{"formula": "ordered Ga₀.₅Al₀.₅Sb₀.₅As₀.₅", "sg": "R3m", "xc": "DFT-LDA", "transverse speed of sound in a polycrystal [km/s]": 2.801, "elastic Debye temperature [K]": 316.5}
{"formula": "ordered Ge₀.₅Sn₀.₅O₂", "sg": "Cmmm", "xc": "r²SCAN", "transverse speed of sound in a polycrystal [km/s]": 4.221, "elastic Debye temperature [K]": 636.0}